According to CCSD(T)//ωB97X-D3(BJ), the gas-phase dissociative ionization e⁻ + HNsBu2 → CH3CH2CH(CH3)NHC(CH3)CH2CH3 + H⁺ + 2 e⁻ (parent molecule: di-sec-butylamine) has a thermochemical onset at 0 K of 17.45 eV.